Task: estimate the DFT (r2SCAN) result for Sc4TcTl3 (P4/mmm, no. 123).
Answer: DOS at EF 0.60 per eV per atom

Q: What does DFT (r2SCAN) give for Rb3AgNp2O9 (P-3m1, no. 164)?
A: The 5f orbital population per Np atom (occupied states) is 3.5, the occupied Np 5f band center relative to the valence band maximum is -2.70 eV, the 2p orbital population per O atom (occupied states) is 4.6 and the occupied O 2p band center relative to the valence band maximum is -2.70 eV.

Q: What does r²SCAN+rVV10 give for Hf3Te4S2 (P3m1, no. 156)?
A: The average QTAIM charge of Hf is 1.94 e, the average QTAIM charge of Te is -0.86 e and the average QTAIM charge of S is -1.18 e.

Task: estimate the hybrid DFT (HSE06) result for 2H-vanadium disulfide.
Answer: theoretical Eg 0.6 eV

Q: What does DFT (r2SCAN) give for lithium titanyl phosphate (P-1, no. 2)?
A: The formation energy relative to the convex hull is 14 meV/atom, the cohesive energy per atom is 5.81 eV/atom and the density is 3.18 g/cc.

Q: What does DFT (r2SCAN) give for LaAu3Bi (Cmcm, no. 63)?
A: The EFG tensor eigenvalue Vzz for La is 2.22 ×10²¹ V/m², the EFG asymmetry (La) is 0.95, the modulus of the lanthanum nuclear quadrupole coupling e²Qq/h is 11.0 MHz, the highest La NQR frequency is 2.14 MHz, the EFG tensor eigenvalue Vzz for Bi is 25.2 ×10²¹ V/m² and the EFG asymmetry (Bi) is 0.84.

Q: What does DFT (r2SCAN) give for Y12Co6Pt (Im-3, no. 204)?
A: The density of states at the Fermi level with spin-orbit coupling is 0.84 per eV per atom and the cohesive energy including spin-orbit coupling is 4.46 eV/atom.

Task: estimate the DFT (r2SCAN) result for Sc2Ir6C (Fm-3m).
Answer: DOS at EF 0.32 per eV per atom